Calculated properties

PET-OMat-S (machine-learned potential) run on Cr7W6 in R-3m, (10-11) face, 12.4 Å film finished: E_surf = 3.22 J/m^2
PET-OMat-S (machine-learned potential) run on PdCoSi2 in P21, (001) face, 13.8 Å film finished: E_surf = 1.06 J/m^2